Computed values

crystal & symmetry & case & theory & remark & result \\
\hline
gaseous Si(iPr)Cl3 & - & name: trichloro(isopropyl)silane & G0W0@ωB97X-D3(BJ)//ωB97X-D3(BJ) & - & E_B of occupied level 13 (numbered from the HOMO, degenerate levels grouped) 17.5 eV \\
gas-phase ion-pair formation e⁻ + CoCp(CO)(py) → CoCp(CO)⁻ + pyridine⁺ + e⁻ & - & py: pyridine & ωB97M-V//ωB97X-D3(BJ) & not checked against measurements; a ground state's spin is unsure; spin-contaminated & 0 K thermochemical threshold energy 8.94 eV \\
(0001)-oriented hexagonal La2O3 with a hydroxylated surface (OH coverage: 10.0 nm⁻²) & - & band of the O-H stretch of hydrogen-bonded OH bonded to three La (one mode per cell) at the reacting site after the step O-H* + MoO2Cl2 → O-MoO2Cl* + HCl, in-plane cell area of 1.2 nm² & PBEsol & one of several forms of this termination; the product may have lower forms & average bond length for the stretching mode 0.980 Å \\
near-interfacial V_O in an amorphous La2O3/HfO2 bilayer, both layers amorphous & - & a-HfO2 side, 5.4 Å from interface 1, site with 3 Hf nearest neighbors & TASK & one site in one model; a metastable level in HSE06; not converged with the cell's size; the same calculation in HSE06 missed its lab check & thermodynamic transition level ε(+1/0) relative to the valence band maximum of amorphous La2O3 3.22 eV \\
O-vacancy–H complex near the interface of Hf0.5Zr0.5O2 on SiO2 on Si(001) & - & 0.1 Å into the amorphous SiO2 from interface 2, the first interface of SiO2 with Hf0.5Zr0.5O2 & HISS & one site in one model; a metastable level in HSE06; the passivant doesn't stay bonded at the defect; its depth differs with its charge; the same calculation in HSE06 missed its lab check & (+3/+2) charge transition level above the Si VBM 0.82 eV \\
initially bare cubic TaN(100), then modified (added O: 10.4 per nm²) & - & recoil ejection of O from the surface, PKA: outermost O with 2 O–Ta bonds to the surface, E_PKA = 9.677 eV, direction: outward normal, cell: 0.77 nm², temperature: 0 K, one trajectory & r2SCAN molecular dynamics & - & normal kinetic energy of the O atom at 5.14 fs 7.83 eV; normal kinetic energy of the O atom at 11.28 fs 4.58 eV; normal kinetic energy of the O atom at 19.58 fs 2.33 eV; normal kinetic energy of the O atom at 30.57 fs 1.32 eV; normal kinetic energy of the O atom at 44.23 fs 0.82 eV; normal kinetic energy of the O atom at 60.1 fs 0.62 eV \\
beta-Si3N4 (0001) (clean surface) & - & C atom (in C8H21N2Si; bonded to 2 H, C and N; one of 4 alike) of reacted SiH2(NEt2)2 (split into C8H21N2Si (on N and Si) and H (on Si)), adsorbed at a surface density of 0.67 × 10¹⁴ per cm² & HSE06 ΔSCF on r2SCAN+rVV10 geometries & not checked against measurements; the surface is metastable, as it has a lower form; other products may be lower & C 1s core-electron binding-energy shift referenced to the C with 2 H, N and C neighbours in gas-phase bis(diethylamino)silane 0.63 eV \\
rhombohedral bismuth selenide & - & Gd substituting for Bi & DD-RSH-CAM & this method missed its lab check & only stable charge state 0.00 e \\
adsorbate-free Cu(100) & - & O atom (in CO; bonded to C) of the adsorbed product of the step CoCp(CO)2 → Co(C5H5)(CO)* + CO*, adsorbed at a surface density of 0.99 × 10¹⁴ per cm² & r2SCAN on r2SCAN+rVV10 geometries & the product may have lower forms & ground-state q_Bader(O) -1.10 e; Bader charge on core-ionised O, counting the hole's positive charge -0.74 e; change in adsorbate Bader electron population from the ground state to the core-hole state (overestimates electron transfer) 1.02 \\
a 6-atom Mo cluster on bare monoclinic WO3(001) & - & unreacted with the surface & PBEsol & the same calculation in r2SCAN+rVV10 missed its lab check; may include a change of the surface itself; an atom lies within the surface; the flat form isn't level & energy change on going from the flat-lying to the heaped or upright form -1.64 eV \\
hexagonal gallium nitride & - & Li substituting for Ga paired with Sn substituting for Ga, Cs-symmetric defect, net charge -1 & RPBE at r2SCAN's lattice & - & average distance between the defect Li atom and 4 neighboring N atoms 1.989 Å \\
zinc-blende gallium phosphide & F-43m & Zn substituting for Ga paired with a Ga vacancy, in the lowest-energy configuration along its migration path & r2SCAN & the pair may not be bound; a rival form or path lies close; not checked against measurements & lowest principal value of the elastic dipole tensor for q = -4, E_F = E_VBM (positive = expansive) -6.2 eV; middle eigenvalue of the elastic dipole tensor, charge state -4, E_F at the valence band maximum (positive for lattice expansion) -5.8 eV; largest eigenvalue of the defect force-dipole tensor at charge -4, with the Fermi level at the valence band edge (positive when the defect expands the lattice) -5.5 eV \\
bare Ta(110) substrate & - & ordered monolayer of the phosphonic acid C8H19O3P (R-PO(OH)2 → RPO3* + H2, R = octyl), packing density 5.21 molecules/nm², 2 per supercell & BEEF-vdW on rev-vdW-DF2 geometries & this kind of calculation missed its lab check; such changes were mostly too negative & work function shift relative to the uncoated surface -2.88 eV \\
InGaZnO4 (R3m) with I on 2.78% of the O sites (1.4×10²¹ cm⁻³) & - & crystal with Ga and Zn in separate layers, periodic array of neutral dopants, site beside 1 Ga and 3 Zn, at the undoped r2SCAN lattice, no spin-orbit coupling & TASK on r2SCAN geometries & not checked against measurements & ratio of free-electron concentration to dopant concentration 1 \\
Al7BN8 & Cm & W substituting for B, ordered alloy, chemical potentials referenced to the elemental phases & HSE06 & a hybrid suits this metal reservoir poorly; not checked against measurements & defect formation energy at mid-gap 2.15 eV; favoured charge state with the Fermi energy at the middle of the band gap 1 e; E_f(q = +3, E_F = E_VBM) -3.75 eV; E_f(q = +2, E_F = E_VBM) -2.33 eV; E_f(q = +1, E_F = E_VBM) -0.37 eV; E_f(q = 0, E_F = E_VBM) 3.28 eV \\
amorphous In-Ga-Zn oxide (In:Ga:Zn = 10:1:1) & - & O atom (neighbours In at 2.11 Å (which has 5 O), In at 2.15 Å (6 O), In at 2.23 Å (4 O), In at 2.38 Å (6 O); 1.89 Å from the defect) at an O vacancy (charge 0; the missing O was bonded to 3 In; nearest metals In at 2.1 Å, In at 2.2 Å, In at 2.8 Å, In at 3.6 Å and In at 3.6 Å) & LAK with a full core hole on r2SCAN geometries & such values missed their lab check; a learned potential made the glass; it may ionize in a larger cell; includes a lasting rearrangement of the glass & ΔE_onset (O K-edge XAS, relative to the same atom without the defect) -0.52 eV; defect-induced shift of the same atom's O K-edge absorption centroid -0.04 eV \\